Relaxed structures from a DFT study of MoO2Br adsorbed on Mo/Si-terminated tetragonal MoSi2(110)

They can include metastable forms and reference structures, such as a clean host or a free molecule. Learned potentials proposed many of the starting structures, and made any amorphous part.

A slab (BrMo29O2Si56), relaxed in rev-vdW-DF2 with the first 42 atoms held:
88
Lattice="12.0174 0 0 -6.0044 10.4182 0 0 0 22.5" pbc="T T F"
Si 10.746 0.245 6
Mo 8.155 0.744 6
Si 5.564 1.243 6
Si 3.021 1.733 6
Mo 0.43 2.232 6
Si 9.857 2.732 6
Si 7.314 3.222 6
Mo 4.723 3.721 6
Si 2.132 4.22 6
Si -0.411 4.71 6
Mo -3.002 5.209 6
Si 6.424 5.708 6
Si 3.881 6.198 6
Mo 1.29 6.697 6
Si -1.301 7.197 6
Si -3.844 7.686 6
Mo 5.583 8.186 6
Si 2.992 8.685 6
Si 0.449 9.175 6
Mo -2.142 9.674 6
Si -4.733 10.173 6
Mo 0 0 8.274
Si 9.426 0.499 8.274
Si 6.884 0.989 8.274
Mo 4.293 1.488 8.274
Si 1.702 1.988 8.274
Si -0.841 2.477 8.274
Mo 8.585 2.977 8.274
Si 5.994 3.476 8.274
Si 3.451 3.966 8.274
Mo 0.86 4.465 8.274
Si -1.731 4.964 8.274
Si 7.744 5.454 8.274
Mo 5.153 5.953 8.274
Si 2.562 6.452 8.274
Si 0.019 6.942 8.274
Mo -2.572 7.441 8.274
Si 6.854 7.941 8.274
Si 4.312 8.431 8.274
Mo 1.721 8.93 8.274
Si -0.871 9.429 8.274
Si -3.413 9.919 8.274
Mo 8.15 0.739 10.512
Mo 4.736 3.706 10.526
Si 2.142 4.257 10.539
Mo 9.022 5.192 10.51
Si 3.882 6.21 10.549
Mo 1.288 6.714 10.493
Si -1.301 7.189 10.549
Si -3.846 7.67 10.55
Mo 5.577 8.184 10.514
Si 10.744 0.242 10.591
Si 5.572 1.243 10.591
Si 3.046 1.719 10.556
Mo 0.422 2.219 10.554
Si 9.865 2.714 10.574
Si 7.324 3.221 10.575
Si -0.421 4.713 10.561
Si 6.433 5.699 10.552
Si 2.994 8.687 10.563
Si 0.435 9.181 10.56
Mo -2.147 9.695 10.561
Si -4.744 10.168 10.633
Si 1.797 2.266 12.632
Mo 8.623 2.945 12.721
Mo 0.875 4.562 12.688
Mo 5.165 5.966 12.689
Mo -2.571 7.398 12.692
Mo 1.691 8.942 12.699
Si 9.382 0.474 12.804
Si 6.897 1.013 12.812
Si 3.501 4.105 12.793
Si -1.737 4.967 12.846
Si 7.77 5.419 12.818
Si 2.544 6.514 12.807
Si 0.027 6.967 12.792
Si 6.846 7.874 12.792
Si 4.301 8.393 12.815
Si -0.882 9.372 12.843
Mo 4.244 1.546 12.887
Si 5.991 3.486 12.852
Si -3.424 9.762 12.89
Mo 5.998 10.337 12.853
Si -0.831 2.592 13.038
O -0.219 1.543 14.25
Mo 1.971 0.967 14.584
O 3.635 1.672 14.869
Br 6.493 9.468 15.511

A slab (BrMo29O2Si56), relaxed in rev-vdW-DF2 with the first 42 atoms held:
88
Lattice="12.0174 0 0 -6.0044 10.4182 0 0 0 22.5" pbc="T T F"
Si 10.746 0.245 6
Mo 8.155 0.744 6
Si 5.564 1.243 6
Si 3.021 1.733 6
Mo 0.43 2.232 6
Si 9.857 2.732 6
Si 7.314 3.222 6
Mo 4.723 3.721 6
Si 2.132 4.22 6
Si -0.411 4.71 6
Mo -3.002 5.209 6
Si 6.424 5.708 6
Si 3.881 6.198 6
Mo 1.29 6.697 6
Si -1.301 7.197 6
Si -3.844 7.686 6
Mo 5.583 8.186 6
Si 2.992 8.685 6
Si 0.449 9.175 6
Mo -2.142 9.674 6
Si -4.733 10.173 6
Mo 0 0 8.274
Si 9.426 0.499 8.274
Si 6.884 0.989 8.274
Mo 4.293 1.488 8.274
Si 1.702 1.988 8.274
Si -0.841 2.477 8.274
Mo 8.585 2.977 8.274
Si 5.994 3.476 8.274
Si 3.451 3.966 8.274
Mo 0.86 4.465 8.274
Si -1.731 4.964 8.274
Si 7.744 5.454 8.274
Mo 5.153 5.953 8.274
Si 2.562 6.452 8.274
Si 0.019 6.942 8.274
Mo -2.572 7.441 8.274
Si 6.854 7.941 8.274
Si 4.312 8.431 8.274
Mo 1.721 8.93 8.274
Si -0.871 9.429 8.274
Si -3.413 9.919 8.274
Mo 8.153 0.747 10.516
Si 3.046 1.728 10.521
Si 9.843 2.737 10.544
Mo 4.722 3.721 10.514
Mo -3.002 5.212 10.513
Mo 1.286 6.68 10.528
Mo 5.585 8.194 10.525
Mo -2.14 9.673 10.514
Si 10.743 0.237 10.597
Si 5.582 1.239 10.569
Mo 0.425 2.239 10.559
Si 7.303 3.229 10.565
Si 2.139 4.225 10.577
Si -0.415 4.717 10.592
Si 6.424 5.713 10.565
Si 3.877 6.202 10.568
Si -1.297 7.197 10.566
Si -3.848 7.687 10.572
Si 2.991 8.686 10.564
Si 0.447 9.173 10.567
Si -4.728 10.16 10.584
Mo 4.292 1.492 12.696
Si 1.785 1.915 12.696
Mo 8.577 2.992 12.701
Mo 5.149 5.965 12.707
Mo -2.567 7.438 12.71
Mo 1.719 8.924 12.71
Mo -0.007 0.023 12.829
Si 9.352 0.507 12.839
Si 6.903 1.002 12.847
Si -0.929 2.457 12.768
Si 5.976 3.487 12.847
Si 3.531 3.964 12.81
Si -1.804 4.993 12.823
Si 7.744 5.457 12.832
Si 2.53 6.478 12.835
Si 0.047 6.938 12.834
Si 6.833 7.937 12.837
Si 4.328 8.406 12.811
Si -0.885 9.428 12.827
Si -3.355 9.887 12.848
Mo 0.841 4.443 12.897
Mo 0.8 2.348 14.858
O 0.663 4.203 14.899
O 2.448 1.918 15.215
Br 11.542 0.236 15.511

A slab (BrMo29O2Si56), relaxed in rev-vdW-DF2 with the first 42 atoms held:
88
Lattice="12.0174 0 0 -6.0044 10.4182 0 0 0 22.5" pbc="T T F"
Si 10.746 0.245 6
Mo 8.155 0.744 6
Si 5.564 1.243 6
Si 3.021 1.733 6
Mo 0.43 2.232 6
Si 9.857 2.732 6
Si 7.314 3.222 6
Mo 4.723 3.721 6
Si 2.132 4.22 6
Si -0.411 4.71 6
Mo -3.002 5.209 6
Si 6.424 5.708 6
Si 3.881 6.198 6
Mo 1.29 6.697 6
Si -1.301 7.197 6
Si -3.844 7.686 6
Mo 5.583 8.186 6
Si 2.992 8.685 6
Si 0.449 9.175 6
Mo -2.142 9.674 6
Si -4.733 10.173 6
Mo 0 0 8.274
Si 9.426 0.499 8.274
Si 6.884 0.989 8.274
Mo 4.293 1.488 8.274
Si 1.702 1.988 8.274
Si -0.841 2.477 8.274
Mo 8.585 2.977 8.274
Si 5.994 3.476 8.274
Si 3.451 3.966 8.274
Mo 0.86 4.465 8.274
Si -1.731 4.964 8.274
Si 7.744 5.454 8.274
Mo 5.153 5.953 8.274
Si 2.562 6.452 8.274
Si 0.019 6.942 8.274
Mo -2.572 7.441 8.274
Si 6.854 7.941 8.274
Si 4.312 8.431 8.274
Mo 1.721 8.93 8.274
Si -0.871 9.429 8.274
Si -3.413 9.919 8.274
Mo 8.157 0.745 10.52
Si 3.049 1.729 10.52
Si 9.838 2.736 10.532
Mo 4.723 3.715 10.518
Mo 9.013 5.21 10.519
Mo 1.285 6.687 10.523
Mo 5.582 8.195 10.525
Mo -2.139 9.68 10.518
Si 10.745 0.228 10.601
Si 5.589 1.238 10.568
Mo 0.422 2.235 10.556
Si 7.305 3.225 10.577
Si 2.136 4.232 10.568
Si -0.408 4.727 10.598
Si 6.422 5.707 10.564
Si 3.875 6.202 10.563
Si -1.301 7.201 10.568
Si -3.852 7.684 10.566
Si 2.991 8.683 10.569
Si 0.444 9.175 10.571
Si -4.735 10.16 10.568
Mo 4.273 1.494 12.716
Si 1.794 1.975 12.675
Si -0.938 2.497 12.733
Mo 8.598 2.981 12.714
Mo 5.14 5.951 12.704
Mo -2.59 7.454 12.709
Mo 1.709 8.918 12.712
Si 9.35 0.476 12.841
Si 5.969 3.484 12.85
Si 3.497 3.98 12.803
Si -1.786 5.016 12.831
Si 7.743 5.445 12.835
Si 2.527 6.479 12.819
Si 0.025 6.949 12.832
Si 6.814 7.92 12.826
Si 4.329 8.417 12.836
Si -0.897 9.43 12.847
Si -3.374 9.898 12.799
Mo 12 0.006 12.889
Si 6.897 0.999 12.855
Mo 0.84 4.468 12.884
Mo 0.605 2.202 14.739
O -0.321 0.613 14.887
O 0.332 4.018 14.886
Br 3.105 1.712 15.396

A slab (BrMo29O2Si56), relaxed in rev-vdW-DF2 with the first 42 atoms held:
88
Lattice="12.0174 0 0 -6.0044 10.4182 0 0 0 22.5" pbc="T T F"
Si 10.746 0.245 6
Mo 8.155 0.744 6
Si 5.564 1.243 6
Si 3.021 1.733 6
Mo 0.43 2.232 6
Si 9.857 2.732 6
Si 7.314 3.222 6
Mo 4.723 3.721 6
Si 2.132 4.22 6
Si -0.411 4.71 6
Mo -3.002 5.209 6
Si 6.424 5.708 6
Si 3.881 6.198 6
Mo 1.29 6.697 6
Si -1.301 7.197 6
Si -3.844 7.686 6
Mo 5.583 8.186 6
Si 2.992 8.685 6
Si 0.449 9.175 6
Mo -2.142 9.674 6
Si -4.733 10.173 6
Mo 0 0 8.274
Si 9.426 0.499 8.274
Si 6.884 0.989 8.274
Mo 4.293 1.488 8.274
Si 1.702 1.988 8.274
Si -0.841 2.477 8.274
Mo 8.585 2.977 8.274
Si 5.994 3.476 8.274
Si 3.451 3.966 8.274
Mo 0.86 4.465 8.274
Si -1.731 4.964 8.274
Si 7.744 5.454 8.274
Mo 5.153 5.953 8.274
Si 2.562 6.452 8.274
Si 0.019 6.942 8.274
Mo -2.572 7.441 8.274
Si 6.854 7.941 8.274
Si 4.312 8.431 8.274
Mo 1.721 8.93 8.274
Si -0.871 9.429 8.274
Si -3.413 9.919 8.274
Mo 8.153 0.731 10.532
Mo 0.429 2.219 10.526
Si 9.86 2.744 10.548
Mo 4.724 3.708 10.503
Mo -2.999 5.218 10.498
Si 6.43 5.697 10.548
Mo 1.295 6.718 10.541
Mo -2.146 9.673 10.525
Si 10.753 0.246 10.601
Si 5.561 1.238 10.561
Si 3.015 1.735 10.57
Si 7.311 3.228 10.557
Si 2.132 4.214 10.557
Si -0.411 4.72 10.554
Si 3.875 6.176 10.561
Si -1.299 7.198 10.569
Si -3.849 7.689 10.57
Mo 5.584 8.205 10.552
Si 2.991 8.689 10.573
Si 0.448 9.175 10.593
Si -4.734 10.176 10.584
Mo 4.29 1.481 12.712
Mo 8.594 2.999 12.698
Mo 0.851 4.463 12.695
Mo 5.166 5.898 12.689
Mo -2.582 7.447 12.712
Si 9.365 0.599 12.773
Si 6.875 1.037 12.812
Si 1.66 2.014 12.849
Si -0.834 2.562 12.795
Si 5.979 3.457 12.812
Si 3.466 3.936 12.814
Si -1.748 4.992 12.805
Si 7.764 5.445 12.802
Si 0.037 6.94 12.844
Si 6.862 7.854 12.845
Si 4.263 8.245 12.761
Mo 1.742 8.929 12.846
Si -0.913 9.424 12.832
Si -3.409 9.934 12.82
Mo 11.966 0.044 12.91
Si 2.533 6.383 12.866
O 11.606 0.144 14.888
Mo 4.144 9.389 14.879
Br 1.662 9.364 15.512
O 4.623 7.915 15.613
